Computed values

orthorhombic Li2Nd2Si3 (space group Cmcm, #63) by r²SCAN -> resistivity–mean free path product along the worst axis 111 ×10⁻¹⁶ Ω m²